DFT results

* rock-salt NTa: HSE06 hybrid DFT (remark: not checked against measurements; the lattice has imaginary phonons at 295 K in one or more functionals) G/A (ballistic) across (001) 1.48 ×10¹⁵ S/m², G/A (ballistic) across (110) 1.65 ×10¹⁵ S/m², G/A (ballistic) across (111) 1.69 ×10¹⁵ S/m², ⟨G/A⟩ in the ballistic limit, averaged over all plane normals 1.62 ×10¹⁵ S/m²
* Ir2Si2Y (space group I4/mmm, no. 139): LAK (remark: not checked against measurements) G/A (ballistic) across (001) 0.533 ×10¹⁵ S/m², G/A (ballistic) across (100) 0.382 ×10¹⁵ S/m², G/A (ballistic) across (110) 0.365 ×10¹⁵ S/m², G/A (ballistic) across (101) 0.410 ×10¹⁵ S/m², G/A (ballistic) across (111) 0.390 ×10¹⁵ S/m², ⟨G/A⟩ in the ballistic limit, averaged over all plane normals 0.436 ×10¹⁵ S/m²
* Au4Al (space group P213), r2SCAN structure: HSE06 hybrid DFT G/A (ballistic) across (001) 0.340 ×10¹⁵ S/m², G/A (ballistic) across (110) 0.344 ×10¹⁵ S/m², G/A (ballistic) across (111) 0.348 ×10¹⁵ S/m²
* ZrNbP (space group Pnma), r2SCAN structure, axes b < a < c: LAK G/A (ballistic) across (111) 0.353 ×10¹⁵ S/m²
* N6Nb5 (space group P63/mcm, no. 193), structure optimized with r2SCAN: r2SCAN meta-GGA G/A (ballistic) across (0001) 0.453 ×10¹⁵ S/m², G/A (ballistic) across (10-10) 0.362 ×10¹⁵ S/m², G/A (ballistic) across (11-20) 0.364 ×10¹⁵ S/m², G/A (ballistic) across (10-11) 0.399 ×10¹⁵ S/m²
* Ge2IrY (space group Immm, no. 71), r2SCAN-relaxed structure, a < b < c: r2SCAN+SOC G/A (ballistic) across (111) 0.386 ×10¹⁵ S/m²
* AlB2-type VB2 (space group P6/mmm), r2SCAN structure: LAK G/A (ballistic) across (0001) 1.18 ×10¹⁵ S/m², G/A (ballistic) across (10-10) 0.991 ×10¹⁵ S/m², G/A (ballistic) across (11-20) 0.994 ×10¹⁵ S/m², G/A (ballistic) across (10-11) 1.05 ×10¹⁵ S/m²
* γ-H3NiZr, r²SCAN geometry, a < c < b setting: HSE06 hybrid DFT G/A (ballistic) across (001) 0.451 ×10¹⁵ S/m², G/A (ballistic) across (100) 0.575 ×10¹⁵ S/m², G/A (ballistic) across (010) 0.430 ×10¹⁵ S/m², G/A (ballistic) across (110) 0.571 ×10¹⁵ S/m², G/A (ballistic) across (101) 0.565 ×10¹⁵ S/m², G/A (ballistic) across (011) 0.445 ×10¹⁵ S/m²
* As6Mg4Rh7 (space group Im-3m, no. 229), structure optimized with r2SCAN: HSE06 hybrid DFT G/A (ballistic) across (001) 0.241 ×10¹⁵ S/m², G/A (ballistic) across (110) 0.251 ×10¹⁵ S/m², G/A (ballistic) across (111) 0.255 ×10¹⁵ S/m²
* Y2CH2 (space group P-3m1, no. 164), structure optimized with r2SCAN: HSE06 hybrid DFT (remark: its Fermi surface is small, so slight doping could change this greatly) G/A (ballistic) across (0001) 0.0277 ×10¹⁵ S/m², G/A (ballistic) across (10-10) 0.0225 ×10¹⁵ S/m², G/A (ballistic) across (11-20) 0.0225 ×10¹⁵ S/m², G/A (ballistic) across (10-11) 0.0230 ×10¹⁵ S/m²
* CSTi2 MAX phase, structure optimized with r2SCAN: r2SCAN meta-GGA G/A (ballistic) across (0001) 0.215 ×10¹⁵ S/m², G/A (ballistic) across (10-10) 0.272 ×10¹⁵ S/m², G/A (ballistic) across (11-20) 0.275 ×10¹⁵ S/m², G/A (ballistic) across (10-11) 0.272 ×10¹⁵ S/m²
* AuCa3 (space group Pnma, no. 62), r2SCAN-optimized geometry with lattice parameters c < a < b: HSE06 hybrid DFT G/A (ballistic) across (001) 0.378 ×10¹⁵ S/m², G/A (ballistic) across (100) 0.333 ×10¹⁵ S/m², G/A (ballistic) across (010) 0.377 ×10¹⁵ S/m², G/A (ballistic) across (110) 0.368 ×10¹⁵ S/m², G/A (ballistic) across (101) 0.342 ×10¹⁵ S/m², G/A (ballistic) across (011) 0.386 ×10¹⁵ S/m²
* ReSiZr (space group P-62m, no. 189), structure optimized with r2SCAN: DFT (PBEsol) G/A (ballistic) across (0001) 0.283 ×10¹⁵ S/m², G/A (ballistic) across (10-10) 0.132 ×10¹⁵ S/m², G/A (ballistic) across (11-20) 0.138 ×10¹⁵ S/m², G/A (ballistic) across (10-11) 0.266 ×10¹⁵ S/m²
* GaLi2Pd (space group F-43m, no. 216), structure optimized with r2SCAN: HSE06 hybrid DFT G/A (ballistic) across (001) 0.942 ×10¹⁵ S/m², G/A (ballistic) across (110) 0.895 ×10¹⁵ S/m², G/A (ballistic) across (111) 0.916 ×10¹⁵ S/m²
* orthorhombic Pt3Si, r2SCAN-optimized geometry with lattice parameters c < a < b: r2SCAN meta-GGA G/A (ballistic) across (111) 0.256 ×10¹⁵ S/m²
* NiPRh (space group P4/nmm, no. 129), structure optimized with r2SCAN: r2SCAN meta-GGA G/A (ballistic) across (001) 0.224 ×10¹⁵ S/m², G/A (ballistic) across (100) 0.255 ×10¹⁵ S/m², G/A (ballistic) across (110) 0.244 ×10¹⁵ S/m², G/A (ballistic) across (101) 0.242 ×10¹⁵ S/m², G/A (ballistic) across (111) 0.241 ×10¹⁵ S/m²
* Zr5Ir3 (space group P63/mcm), r2SCAN structure: r2SCAN meta-GGA G/A (ballistic) across (0001) 0.538 ×10¹⁵ S/m², G/A (ballistic) across (10-10) 0.281 ×10¹⁵ S/m², G/A (ballistic) across (11-20) 0.280 ×10¹⁵ S/m², G/A (ballistic) across (10-11) 0.483 ×10¹⁵ S/m²
* LaRh2Si2 (space group I4/mmm, no. 139), structure optimized with r2SCAN: r2SCAN meta-GGA G/A (ballistic) across (001) 0.568 ×10¹⁵ S/m², G/A (ballistic) across (100) 0.401 ×10¹⁵ S/m², G/A (ballistic) across (110) 0.392 ×10¹⁵ S/m², G/A (ballistic) across (101) 0.446 ×10¹⁵ S/m², G/A (ballistic) across (111) 0.421 ×10¹⁵ S/m²
* MoSi2-type CuHf2 (space group I4/mmm, no. 139), structure optimized with r2SCAN: r2SCAN meta-GGA G/A (ballistic) across (001) 0.331 ×10¹⁵ S/m², G/A (ballistic) across (100) 0.453 ×10¹⁵ S/m², G/A (ballistic) across (110) 0.439 ×10¹⁵ S/m², G/A (ballistic) across (101) 0.443 ×10¹⁵ S/m², G/A (ballistic) across (111) 0.439 ×10¹⁵ S/m²
* fully lithiated graphite (C6Li): DFT (PBEsol) (remark: not checked against measurements) G/A (ballistic) across (0001) 0.327 ×10¹⁵ S/m², G/A (ballistic) across (10-10) 0.707 ×10¹⁵ S/m², G/A (ballistic) across (11-20) 0.702 ×10¹⁵ S/m², G/A (ballistic) across (10-11) 0.541 ×10¹⁵ S/m², ⟨G/A⟩ in the ballistic limit, averaged over all plane normals 0.594 ×10¹⁵ S/m²
* Ca3Rh8B6 (space group Fmmm), r2SCAN structure, axes a < b < c: LAK G/A (ballistic) across (111) 0.344 ×10¹⁵ S/m²
* Rh3In2S2 (space group R-3m), r2SCAN structure: r2SCAN+SOC G/A (ballistic) across (0001) 0.354 ×10¹⁵ S/m², G/A (ballistic) across (10-10) 0.358 ×10¹⁵ S/m², G/A (ballistic) across (11-20) 0.357 ×10¹⁵ S/m², G/A (ballistic) across (10-11) 0.375 ×10¹⁵ S/m²
* As2CaRu2 (space group I4/mmm, no. 139), structure optimized with r2SCAN: LAK G/A (ballistic) across (001) 0.437 ×10¹⁵ S/m², G/A (ballistic) across (100) 0.327 ×10¹⁵ S/m², G/A (ballistic) across (110) 0.316 ×10¹⁵ S/m², G/A (ballistic) across (101) 0.343 ×10¹⁵ S/m², G/A (ballistic) across (111) 0.326 ×10¹⁵ S/m²
* PbSe2Ta (space group P-6m2, no. 187), structure optimized with r2SCAN: r2SCAN meta-GGA (remark: the lattice has imaginary phonons at 295 K in one or more functionals) G/A (ballistic) across (0001) 0.156 ×10¹⁵ S/m², G/A (ballistic) across (10-10) 0.448 ×10¹⁵ S/m², G/A (ballistic) across (11-20) 0.431 ×10¹⁵ S/m², G/A (ballistic) across (10-11) 0.444 ×10¹⁵ S/m²